DFT results

## arsenic-doped diamond (Fd-3m, 1.56% of C sites substituted, 2.8×10²¹ cm⁻³), regularly spaced neutral dopants, constrained to the pristine r2SCAN cell, no SO coupling
r2SCAN results
remark: the same calculation in HSE06 missed its lab check
optical effective mass of the electrons: 0.463 m_e
unscreened plasma energy: 2.87 eV